First-principles data

compound	symmetry	method	remark	lowest zone-center optical phonon frequency (negative if imaginary) [cm⁻¹]
Ta3Nb3Pt2	R32	PET-OMAD-S (machine-learned potential)	-	93.70
MnCo3	I4/mmm	MACE-MPA-0 (machine-learned potential)	-	131.0
NaTaN2	I-42d	PET-MAD-S 1.6 (machine-learned potential)	-	132.3
NiGe$_{4}$	P4/nbm, #125	r²SCAN	doubtful	-38.29
Pt2NiAgAl6	P3m1	PET-OMat-S (machine-learned potential)	-	67.36
Cr$_{3}$CoTe$_{8}$	C2/m, #12	rVV10	-	39.37
Sc2RhZn	P4/mmm	PET-OMat-S (machine-learned potential)	-	119.8
Pt$_{5}$NiGe$_{3}$	Amm2, #38	PET-OMat-S (machine-learned potential)	-	52.22
CsCdInP$_{2}$	C2/m, #12	GGA-PBEsol	-	37.03
Na$_{2}$HfI$_{6}$	R$\bar{3}$, #148	PET-OMat-S+D3(BJ) (machine-learned potential)	-	28.23
Al$_{2}$VO$_{5}$	Cmcm, #63	GGA-PBEsol	-	162.6
HfSn3S4Se4	Cm	MACE-MPA-0+D3(BJ) (machine-learned potential)	-	54.38
HgZn4S3Te2	R3m	Stillinger-Weber (force field)	-	37.58
AgMnSe$_{2}$	P$\bar{3}$m1, #164	GGA-PBEsol	-	70.15
ScRuIn	I4mm	GGA-PBEsol	-	145.1
Zr$_{2}$PdZn$_{2}$	P4/mbm, #127	GGA-PBEsol	-	34.94